First-principles data

According to r2SCAN+rVV10, the reaction P-O + CH3OH → P-OCH3 + H-O of one molecule with one P-O bond in borophosphosilicate glass with three B and two P to 14 Si (modelled as Si28B6P4O75) (at one 1.57 Å bond picked for a low product, with the attacked P bonded to 4 O, and the leaving O to 1 P and 1 Si at an angle of 151° to the bond) (remark: not checked against measurements; the glass is a bond-switching model) has an energy of the unreacted molecule adjacent to the bond vs. the isolated molecule and guest-free glass of -0.67 eV.

At the optB86b-vdW on r2SCAN geometries level, Pd on Nb's site in NbN (P-6m2) (remark: not checked against measurements) shows a dissolution energy of Pd with elemental bulk Pd and Nb as reference states of 3.88 eV.

According to r2SCAN with HSE06 band edges, the point defect Ar<sub>i</sub> in sellaite (magnesium fluoride) (under the most favourable growth conditions for the dopant, Δμ_Ar = 0 eV relative to the elemental phase) (remark: a lower state may be missing; not checked against measurements) has a defect formation energy ΔH<sub>D</sub>,q (q = 0, E<sub>F</sub> = E<sub>V</sub>) of 4.92 eV and a formation energy with the Fermi level at midgap of 4.92 eV.

According to r2SCAN ΔSCF, a Ga atom (with a share of the trapped electrons; neighbours O at 1.91, 1.91, 2.04 and 2.28 Å; nearest metal Ga at 2.46 Å; 4.2 Å from the defect) at interstitial H (charge -1; as a hydroxyl; nearest metals Zn at 2.4 Å, Ga at 2.4 Å, Ga at 2.4 Å, Zn at 2.5 Å and Ga at 2.6 Å) in non-crystalline Ga-Zn oxide of metal composition Ga:Zn = 2:1 (remark: not checked against measurements; a learned potential made the glass; metals trap two of the electrons; includes a lasting rearrangement of the glass; without the cell's charged background, about 0.2 eV higher per unit of positive charge) has a Ga 2p core-level shift (CLS) from the mean Ga binding energy in the pristine film of -0.55 eV.

At the r2SCAN+rVV10 level, an O vacancy close to the SiO<sub>2</sub>/GaN interface for the two polar orientations of GaN (6.1 Å into the amorphous SiO2 from interface 1, the Ga face, (0001), of GaN against SiO2, total charge 0, reaction: Si-Si + H2 → Si-H + H-Si) (remark: one path at one site in one model; may include a change elsewhere in the stack; not checked against measurements) shows an energy of the reaction-path starting point relative to the neutral site and H<sub>2</sub> at infinite separation of -0.06 eV, an energy at the top of the minimum-energy path relative to the unreacted neutral site and isolated H<sub>2</sub> of 1.95 eV and a ΔE<sub>FS</sub> vs. neutral site + H<sub>2</sub>(g) of -1.79 eV.

According to r2SCAN+rVV10, NF<sub>3</sub> on clean GaAs(110) (non-dissociative adsorption, θ = 0.74 nm⁻²) (remark: at best metastable, as a reacted form is lower in r2SCAN+rVV10) has a shortest nonbonded distance from N of the adsorbed species to Ga of the substrate surface of 2.74 angstrom and a largest F-N bond length change, adsorbed minus free molecule of -0.010 angstrom.

At the RPBE//rev-vdW-DF2 level, the reaction MoOCl4* → MoCl4* + O* on Mo(110) precovered with 5.3 CO per nm² (1.12 nm² cell) (remark: a pose with a barely broken bond is lower; an adsorbed state may be short-lived; it may split as it lands; the saddle has no imaginary mode on a rigid slab; the layer rearranges into a higher form than its reference, and a lower one may exist; further bonds break past the saddle; the top lies below the separated reactants or products) shows an energy barrier for the surface reaction from the adsorbed initial state of -0.01 eV.

According to GGA-PBEsol, non-polar orthorhombic (Pbcn) HfO2 with N on 1.56% of the anion sites and F on 1.56% of the anion sites (fully relaxed Hf<sub>32</sub>O<sub>62</sub>NF supercell) (remark: not checked against measurements) has a min(a<sub>pc</sub>, b<sub>pc</sub>, c<sub>pc</sub>) of 4.911 angstrom, a middle pseudocubic lattice parameter of 5.204 angstrom and a pseudocubic long-axis length of 5.714 angstrom.

At the r²SCAN level, an O atom (bonded to 2 In and 2 Zn; 2.96 Å from the defect) at an O vacancy (charge 0; the missing O was bonded to 1 In and 2 Ga; nearest metals Ga at 1.6 Å, Ga at 1.8 Å, In at 2.5 Å, Ga at 3.0 Å and Zn at 3.2 Å) in non-crystalline In–Ga–Zn oxide with [In]:[Ga]:[Zn] = 1:3:2 (remark: not checked against measurements; a learned potential made the glass; with the core hole its sign may differ) shows an initial-state O 1s binding energy relative to the average for oxygen in the defect-free film of -0.09 eV and a ΔE<sub>B</sub>(O 1s, initial state) with respect to the same site in the defect-free cell of 0.43 eV.

According to r2SCAN+rVV10, the band of the scissor of CH2 bonded to C and N (mixed with the antisymmetric deformation of CH3 bonded to C; 3 modes per cell) at the reacting site after the step Ge-H* + Hf(NEtMe)4 → Ge-Hf(NEtMe)3* + HNEtMe on Ge(100)-(2×1), with one H on each dimer atom (1.3 nm² cell) (remark: not checked against measurements; the product may have lower forms) has an IR intensity per cell from the dynamic dipole normal to the surface of 0.9 km/mol.

According to DFT-LDA, zinc blende ZnS with Cd on 8.33% of the cation sites (stress-free, one quasi-random Zn44Cd4S48 cell) (remark: not checked against measurements) has an a of 5.334 angstrom.

At the r2SCAN on r2SCAN+rVV10 geometries level, the reaction Hf-O + NH3 → Hf-NH2 + H-O of one molecule with one Hf-O bond in amorphous phase of La<sub>2</sub>Hf<sub>2</sub>O<sub>7</sub> (lowest among the bonds of this kind examined) (remark: barely checked against measurements; a learned potential made the glass; probably about 0.2 eV too low, to judge by coupled cluster on molecules; the search is unsure in glasses with a metal; the attacked bond doesn't fully break; a higher saddle may lie on the way) shows an E<sub>TS</sub> (vs. free gas + empty glass) of 1.02 eV.